Simulation summary

fluorine at the Σ9 (114)[1-10] symmetric tilt grain boundary in bcc molybdenum, minimum-energy interstitial configuration, one solute per 0.84 nm² / r2SCAN (remark: this method missed its lab check) / segregation energy relative to a substitutional site in bulk Mo (negative = favorable segregation): -2.78 eV